First-principles data

DFT (PBEsol) run on (100) Cu₂NiSi surface (I-4m2), film 7.2 angstroms in thickness finished: near-Fermi-level density of states (DOS, window half-width ≈ 0.2 eV) = 0.437 states/eV per atom
DFT (PBEsol) run on (100) MgPd₈ surface (I4/mmm), film 16.5 angstroms in thickness finished: near-Fermi-level density of states (DOS, window half-width ≈ 0.2 eV) = 1.346 states/eV per atom
hybrid DFT (HSE06) run on NbRh2Al3 (P4/mmm), (110) surface, 10.4 Å film finished: near-Fermi-level density of states (DOS, window half-width ≈ 0.2 eV) = 0.446 states/eV per atom
PBEsol+D3(BJ) run on (11-20) ordered Ba₀.₅Sr₀.₅Au₂ surface (P6/mmm), film 7.1 angstroms in thickness finished: near-Fermi-level density of states (DOS, window half-width ≈ 0.2 eV) = 0.307 states/eV per atom
r2SCAN+SOC run on (100) Pt₅Sc₂Zn surface (Pbam), film 11.1 angstroms in thickness finished: near-Fermi-level density of states (DOS, window half-width ≈ 0.2 eV) = 0.327 states/eV per atom
hybrid DFT (HSE06) run on CMo₂, (11-20) film, thickness ≈ 10 Å, Ti substituted for the outermost Mo finished: near-Fermi-level density of states (DOS, window half-width ≈ 0.2 eV) = 0.388 states/eV per atom, spin polarization near EF = 0.36 %, highest spin magnetic moment among all atomic sites = 0.297 Bohr magnetons
DFT (PBEsol) run on U2Co2Sn (P4/mbm), (100) surface, 7.2 Å film finished: near-Fermi-level density of states (DOS, window half-width ≈ 0.2 eV) = 1.899 states/eV per atom, spin polarization near EF = 47.05 %, highest spin magnetic moment among all atomic sites = 2.273 Bohr magnetons
hybrid DFT (HSE06) run on (10-10) GeNi₆Zn₂ surface (P-62m), film 17.6 angstroms in thickness finished: near-Fermi-level density of states (DOS, window half-width ≈ 0.2 eV) = 0.471 states/eV per atom
DFT (r2SCAN) run on (010) BiRhSr surface (P2₁/m), film 4.5 angstroms in thickness finished: near-Fermi-level density of states (DOS, window half-width ≈ 0.2 eV) = 0.895 states/eV per atom
DFT (r2SCAN) run on Bi₂RhY (C2/m) finished: near-Fermi-level density of states (DOS, window half-width ≈ 0.2 eV) = 0.671 states/eV per atom
optPBE-vdW run on Al₄Pd₅Ta (P4/mmm) finished: near-Fermi-level density of states (DOS, window half-width ≈ 0.2 eV) = 0.439 states/eV per atom
hybrid DFT (HSE06) run on (110) FeRuScZr surface (F-43m), film 8.9 angstroms in thickness finished: near-Fermi-level density of states (DOS, window half-width ≈ 0.2 eV) = 0.426 states/eV per atom, spin polarization near EF = -9.34 %, highest spin magnetic moment among all atomic sites = 2.750 Bohr magnetons
DFT (r2SCAN) run on B₄Mo₂NbV (Amm2) finished: near-Fermi-level density of states (DOS, window half-width ≈ 0.2 eV) = 0.424 states/eV per atom
DFT (LDA) run on AuMgPdZn (F-43m) finished: near-Fermi-level density of states (DOS, window half-width ≈ 0.2 eV) = 0.315 states/eV per atom, avg. Fermi velocity vF = 11.06 10⁵ m/s
DFT (LDA) run on (11-20) Co₂Si₃V surface (R3m), film 3.7 angstroms in thickness finished: near-Fermi-level density of states (DOS, window half-width ≈ 0.2 eV) = 0.850 states/eV per atom
DFT (PBEsol) run on (110) Al₄Co₅Cr surface (P4/mmm), film 8.0 angstroms in thickness finished: near-Fermi-level density of states (DOS, window half-width ≈ 0.2 eV) = 0.873 states/eV per atom, spin polarization near EF = 33.55 %, highest spin magnetic moment among all atomic sites = 1.823 Bohr magnetons
DFT (r2SCAN) run on (100) CuSn₄ surface (P4/nbm), film 9.4 angstroms in thickness finished: near-Fermi-level density of states (DOS, window half-width ≈ 0.2 eV) = 0.473 states/eV per atom
DFT (PBEsol) run on Ca2Rh6B (Fm-3m), (111) surface, 14.0 Å film finished: near-Fermi-level density of states (DOS, window half-width ≈ 0.2 eV) = 0.764 states/eV per atom
DFT (LDA) run on (10-10) PdSn surface (P6₃/mmc), film 14.1 angstroms in thickness finished: near-Fermi-level density of states (DOS, window half-width ≈ 0.2 eV) = 0.546 states/eV per atom
DFT (LDA) run on (11-20) C₂Zr₃ surface (R-3m), film 8.3 angstroms in thickness finished: near-Fermi-level density of states (DOS, window half-width ≈ 0.2 eV) = 0.621 states/eV per atom
DFT (r2SCAN) run on Mn2Rh3Ge, (010) film, about 13 Å thick (on the ordered crystal's own axes) finished: near-Fermi-level density of states (DOS, window half-width ≈ 0.2 eV) = 0.444 states/eV per atom, spin polarization near EF = 37.00 %, highest spin magnetic moment among all atomic sites = 4.203 Bohr magnetons
DFT (r2SCAN) run on CoPt₈ (I4/mmm) finished: near-Fermi-level density of states (DOS, window half-width ≈ 0.2 eV) = 1.036 states/eV per atom, spin polarization near EF = -16.95 %, highest spin magnetic moment among all atomic sites = 2.344 Bohr magnetons
DFT (LDA) run on Cr₄V₅ (I4/mmm) finished: near-Fermi-level density of states (DOS, window half-width ≈ 0.2 eV) = 0.957 states/eV per atom
DFT (r2SCAN) run on Ca2In (Pnma), (010) surface, 10.6 Å film finished: near-Fermi-level density of states (DOS, window half-width ≈ 0.2 eV) = 0.821 states/eV per atom
hybrid DFT (HSE06) run on Al₁₂Cr, (001) film, thickness ≈ 8 Å, Ga substituted for the outermost Al (remark: doubtful) finished: near-Fermi-level density of states (DOS, window half-width ≈ 0.2 eV) = 0.334 states/eV per atom, highest spin magnetic moment among all atomic sites = 3.065 Bohr magnetons
DFT (r2SCAN) run on (10-10) Ca₂Cu₃Zn surface (P6₃/mmc), film 4.6 angstroms in thickness finished: near-Fermi-level density of states (DOS, window half-width ≈ 0.2 eV) = 0.565 states/eV per atom
hybrid DFT (HSE06) run on CoS₆Ti₃ (R-3) finished: near-Fermi-level density of states (DOS, window half-width ≈ 0.2 eV) = 0.506 states/eV per atom
DFT (PBEsol) run on Y6Al2C, (111) film, about 11 Å thick (on the ordered crystal's own axes) finished: near-Fermi-level density of states (DOS, window half-width ≈ 0.2 eV) = 0.740 states/eV per atom
hybrid DFT (HSE06) run on (001) MgNiSc surface (Cmcm), film 3.8 angstroms in thickness finished: near-Fermi-level density of states (DOS, window half-width ≈ 0.2 eV) = 0.706 states/eV per atom
DFT (LDA) run on (101) CaMg₅Y₄ surface (P4/mmm), film 11.1 angstroms in thickness finished: near-Fermi-level density of states (DOS, window half-width ≈ 0.2 eV) = 1.234 states/eV per atom
hybrid DFT (HSE06) run on TaWCr2 (Fm-3m), (110) surface, 8.6 Å film finished: near-Fermi-level density of states (DOS, window half-width ≈ 0.2 eV) = 0.637 states/eV per atom
vdW-DF-cx run on (11-20) AlBaZn₂ surface (R3m), film 6.5 angstroms in thickness (remark: doubtful) finished: near-Fermi-level density of states (DOS, window half-width ≈ 0.2 eV) = 0.714 states/eV per atom